DFT results

When CsCu$_2$SnCl$_8$ (P$\bar{1}$) is calculated with HSE06, the computed lowest direct bandgap is 0.96 eV and the computed band gap including spin-orbit coupling is 0.91 eV. When IrEr7I12 (R-3, #148) is calculated with HSE06 (remark: 4f levels left out), the computed lowest direct bandgap is 0.76 eV, the computed band gap including spin-orbit coupling is 0.63 eV and the computed smallest direct gap including spin–orbit coupling (SOC) is 0.71 eV.